{"formula": "BaZn2Al2Ga3", "sg": "No. 8", "xc": "r²SCAN+SOC", "density of states within about 0.4 eV of the Fermi energy [states/eV per atom]": 0.255}